Computed values

According to DFT-PBE, Zr2OsCu (space group P4/mmm) has a bulk modulus K of 154 GPa.
According to DFT-PBE, Ga3BP4 (space group R3m) has a bulk modulus K of 87 GPa.
At the PET-OMAD-S (machine-learned potential) level, In5GaAl3Sb3As6 (space group P31m) shows a bulk modulus K of 53 GPa.
At the revPBE+D3(BJ) level, ordered CdTe0.75Se0.25 (space group P-43m) shows a bulk modulus K of 45 GPa.